Calculated properties

- PbSc2ZrO6 [R32, rhombohedral]: HSEsol calculated lowest direct band-gap energy E_dir 3.447 eV
- wurtzite GaP [P63mc], +2.4% uniaxial strain along [11-20], other dimensions held: GGA-PBEsol hole conductivity effective mass (directional harmonic mean) 0.245 mₑ, ΔE vs. the undeformed cell 5.277 meV/atom, uniaxial stress (tension positive) 3.637 GPa [measured: unstrained GaP (F-43m): hole mass = 0.5 m_e (mean value)]